transition-state theory on rev-vdW-DF2//r2SCAN+rVV10 (no better than guessing on published processes) gives the initial uptake of tetrakis(dimethylamido)hafnium after the inhibitor methanesulfonic acid (100 Pa; a layer with a one-molecule gap in each cell wherever it stays) on clean Cu(111) surface versus an a-SiO$_2$ surface with 4.1 OH groups per nm² (precursor partial pressure 10 Pa) (remark: this method missed its lab check on sticking probabilities; first steps on ideal surfaces, not a film's selectivity; one patch of a glass that a learned potential made; the slab has a lower form; this approach missed its lab check on selectivity; uptake on Cu(111) is rough; uptake on SiO2 is rough) a decadic logarithm of the uptake rate ratio r(Cu(111))/r(SiO$_2$) at 150 °C of 2.0.